First-principles data

| formula | case | method | remark | lower bound on the base-10 logarithm of the uptake rate on Ru(0001) relative to SiO2 at 250 °C | lower bound on the base-10 logarithm of the uptake rate on Ru(0001) relative to SiO2 at 350 °C | maximum log10 ratio of uptake rates, Ru(0001) over SiO2, at 250 °C (upper bound) | maximum log10 ratio of uptake rates, Ru(0001) over SiO2, at 350 °C (upper bound) |
|---|---|---|---|---|---|---|---|
| clean ruthenium (0001) versus OH-terminated amorphous SiO2 (4.1 OH/nm²) | initial uptake of tricarbonyl(trimethylenemethane)ruthenium after the inhibitor 2,2,6,6-tetramethyl-3,5-heptanedione (enol) (100 Pa; a full layer wherever it stays), precursor pressure of 10 Pa | transition-state theory on rev-vdW-DF2//r²SCAN+rVV10 (no better than guessing on published processes) | this method missed its lab check on sticking probabilities; first steps on ideal surfaces, not a film's selectivity; one patch of a glass that a learned potential made; the limits are for a further step that takes 1 s or no time; the reference surface relaxed to a lower form; the slab has a lower form; this approach missed its lab check on selectivity; uptake on Ru(0001) is rough; uptake on SiO2 is rough | -12.7 | -10.6 | -10.4 | -6.6 |